DFT results

With r2SCAN with a full core hole, we obtain for an O atom (neighbours Ga at 1.86 Å (which has 3 O), Zn at 1.93 Å (4 O), In at 2.15 Å (5 O); 2.1 Å from the defect) at an O vacancy (charge 0; the missing O was bonded to 3 Ga; nearest metals Ga at 1.7 Å, Ga at 1.9 Å, Ga at 2.4 Å, Ga at 2.8 Å and Zn at 3.3 Å) in non-crystalline InGaZnO₄ formed by cooling at 3 kelvin per picosecond (1 eV broadening, energy scale calibrated to ZnO's measured peak) (remark: not checked against measurements; a learned potential made the glass) a peak cross-section of the O K-edge absorption (1st of 3 peaks) of 0.72 Mb, a peak cross-section of the O K-edge absorption (2nd of 3 peaks) of 0.83 Mb and a peak cross-section of the O K-edge absorption (3rd of 3 peaks) of 0.37 Mb.